* Ge1 O1 in Pmn21: MS2 orientationally averaged effective hole mass (harmonic average) 0.500 m₀
* beta-quartz SiO2, -1% uniaxial strain along [0001]: GLLB-SC (remark: doubtful) orientationally averaged effective hole mass (harmonic average) 2.760 m₀
* β-Si3N4, +3% biaxial strain in the (11-20) plane: PBE+D3 orientationally averaged effective hole mass (harmonic average) 1.021 m₀
* Lu1 O8 Ta2 Y1 in C2, +2% uniaxial strain along [010]: PBEsol orientationally averaged effective hole mass (harmonic average) 1.841 m₀, elastic strain energy 2.713 meV atom⁻¹, uniaxial stress σ (positive in tension) 3.890 GPa